Calculated properties

When an ordered monolayer of the alcohol C4H10O (R-OH → RO* + H*, R = butyl, H* on a surface anion) on uncovered β-Ga₂O₃ (010) surface is calculated with r2SCAN+rVV10 on rev-vdW-DF2 geometries (remark: this kind of calculation missed its lab check; at one density or more, includes a rearrangement of the surface), the surface coverage that minimizes the energy per molecule (out of 1.46, 2.91 and 4.37) is 1.46 molecules/nm².